Computed values

bare Pt(111), surface Pt atom (bonded to 9 Pt, and to Si of the adsorbate; 0.1 Å above the adsorbate-free surface's top heavy atom; one of 2 alike) beside the adsorbed product of the step SiH2Cl* → SiH2* + Cl* (earlier: SiH2Cl2 dissociates at its bond to Cl), coverage 0.94 per nm² | PBEsol ΔSCF on r2SCAN+rVV10 geometries (remark: its lab check passed, but had no case like this; the program warned about the relaxation's electronic state; the product may have lower forms) | binding energy of the Pt 4f7/2 photoemission line (zero at the Fermi level, calibrated using one measured line): 71.30 eV | Pt 4f7/2 relative binding energy (substrate line set to zero): 0.24 eV